Computed values

Pt9Zn2In [P4/mmm, No. 123], V_{Pt}[0] (site 1 of 4), 24-atom simulation cell by r2SCAN -> avg. 1NN radial relaxation around the defect (+ outward, − inward) -0.018 Å, maximum atomic displacement in the host lattice 0.028 Å
SrMgCu2Zn2 [P-3m1], (11-20) surface, 4.3 Å film by TM -> work function φ 3.63 eV
Pd2AuBi, (110)-oriented film, thickness ≈ 9 Å, Ag substituted for the outermost Au by HSE12s (remark: doubtful) -> DOS near E_F (about ±0.2 eV) 0.371 states/eV per atom
Y2CBr2 [R-3m, No. 166], 2D sheet, 3 ML by TASK -> valence band maximum below the vacuum level 5.90 eV
Cu2GeS2Se(010) surface [Imm2, No. 44], 22.4 Å slab by HISS (remark: doubtful: it includes the strain energy of another functional's geometry) -> specific surface energy 0.34 J/m^2
Pt3TeSe5 [R3], sheet, 2 layers by r2SCAN+rVV10 -> theoretical E_g^dir 0.547 eV
Cs2CaMnF6 [Fm-3m, No. 225] by DD-PBE0 -> theoretical max. energy gap near E_F 8.573 eV, theoretical HOMO-LUMO gap 8.573 eV, largest on-site spin moment 4.523 μ_B
Y3RhAl3Sn2 [P-62m, No. 189] by r2SCAN -> length of lattice vector a 7.220 Å, cell parameter along the c axis 4.341 Å, ρ 5.830 g/cm^3, average nearest-neighbor distance ⟨d_NN⟩ 2.794 Å, shortest interatomic distance 2.686 Å